[harmonic phonons in HSE06 (as a correction to r²SCAN's, with PBEsol+U's Born charges)] calcium vanadium oxide Ca2VO3 (space group P-3m1, trigonal): HSE06 maximum phonon frequency ω_max = 585 cm^-1, HSE06-calculated single-axis √⟨u²⟩ of O at T = 0 K = 0.0544 Å, average O force constant calculated with the HSE06 hybrid functional = 146 N/m, HSE06-calculated single-axis √⟨u²⟩ of O at T = 298 K = 0.071 Å, average O phonon frequency (HSE06) = 385 cm^-1